Computed values

r²SCAN+U+rVV10 run on NaVWI6 [P42/m] finished: formation energy from the elements = -0.61 eV atom⁻¹
r2SCAN meta-GGA run on Nb₂O₅Sr [P2/m, monoclinic], spin-restricted finished: formation energy from the elements = -3.00 eV atom⁻¹
r²SCAN+rVV10 run on GaO₆SnTa [P1̄, triclinic] finished: formation energy from the elements = -2.46 eV atom⁻¹
r2SCAN meta-GGA run on CaCoCrSe₆W [P1, triclinic] finished: formation energy from the elements = -0.85 eV atom⁻¹
HSE06+D3 run on PtS₆SbV [P2/m, monoclinic] finished: formation energy from the elements = -0.59 eV atom⁻¹
r2SCAN meta-GGA run on BaMg₃O₄ [P4/nmm, tetragonal] finished: formation energy from the elements = -2.88 eV atom⁻¹
r2SCAN meta-GGA run on CCuGe [P3, trigonal] finished: formation energy from the elements = 0.07 eV atom⁻¹
r2SCAN meta-GGA run on BaHf5Sn3 [Cmcm] finished: formation energy from the elements = -0.35 eV atom⁻¹
r²SCAN+rVV10 run on LaWO5 [P1] finished: formation energy from the elements = -2.78 eV atom⁻¹
r²SCAN+rVV10 run on In₂PdSe₆Si [P1̄, triclinic] finished: formation energy from the elements = -0.54 eV atom⁻¹
r2SCAN meta-GGA run on N₅Sc₂TaZr [Cm, monoclinic] finished: formation energy from the elements = -1.78 eV atom⁻¹
r²SCAN+rVV10 run on As₂Cr₂Cu [Cmcm, orthorhombic] finished: formation energy from the elements = -0.27 eV atom⁻¹
r²SCAN+U run on La₂O₅V [P2₁/c, monoclinic] finished: formation energy from the elements = -3.40 eV atom⁻¹
r2SCAN meta-GGA run on Nb₃Te₄Ti₂ [C2/m, monoclinic] finished: formation energy from the elements = -0.62 eV atom⁻¹
r²SCAN+rVV10 run on Ag₃Bi₃NiSc [Pmm2, orthorhombic] finished: formation energy from the elements = -0.21 eV atom⁻¹
r2SCAN meta-GGA run on VAu2N [C2/m] finished: formation energy from the elements = -0.60 eV atom⁻¹